Computed values

Q: What does HSE06-D3(BJ)//r²SCAN+rVV10 with a CCSD(T) cluster correction give for the etch step (*O)2SiF2 + H2O(g) + H2O(g) → (*O)SiF2(OH) + *OH + H2O(g) (H2O breaking the Si-O back bond, with a second H2O as the proton's relay; once the site has reacted with 1 HF) on amorphous SiO2 with 4.1 OH per nm² (at the Si that starts bonded to F at 1.57, F at 1.58, O at 1.60 and O at 1.61 Å, whose 1.61 Å bond breaks, 1.45 nm² cell) (remark: not checked against measurements; one patch of a glass that a learned potential made; one site of one small amorphous model; the surface is metastable, as it has a lower form)?
A: The energy of co-adsorption of both molecules prior to reaction (exothermic negative) is -1.36 eV and the net energy change from isolated reactants to isolated products is -0.42 eV.